Calculated properties

A (110) slab of ZB InP (6.3 Å film) was studied in DFT-PBE, where its surface energy σ equals 0.64 J/m^2. In the lab, it shows a surface energy of 0.86 J/m² (single crystal, (110) face, indentation bend fracture).

ScAlInGaO<sub>6</sub> (space group R3) was studied in rVV10, where its ΔH<sub>mix</sub> relative to Sc<sub>2</sub>InGaO<sub>6</sub> (R3) and Al<sub>2</sub>InGaO<sub>6</sub> (R3) equals -3.669 meV/atom.